When PtNiAgAl3 (space group P4mm) is calculated with r2SCAN (remark: without LO-TO splitting), the top optical phonon is 368 cm-1.
We ran r2SCAN on Nb2MoN3 (space group #8) and found that its phonon-limited resistivity at 300 K is 34.1 μΩ cm.
When RhRuCa2N2 (space group #47) is calculated with r2SCAN+SOC, the density of states within about 0.4 eV of the Fermi level is 0.462 states/eV per atom.
We ran SG4 on InMg9Si2 (space group #123) and found that its density of states within about 0.4 eV of the Fermi level is 0.366 states/eV per atom.